amorphous InGaZnO4 of low density (5.24 g/cm³), Zn atom (bonded to 4 O; to 3 O without the defect; 2.66 Å from the defect) at interstitial H (charge +1; as a hydroxyl; nearest metals Zn at 2.7 Å, Zn at 2.7 Å, Zn at 2.7 Å, Zn at 3.5 Å and In at 3.8 Å)
functional: LAK on r2SCAN geometries
remark: such values missed their lab check; a learned potential made the glass
electric quadrupole interaction constant C_Q(⁶⁷Zn): -43.4 MHz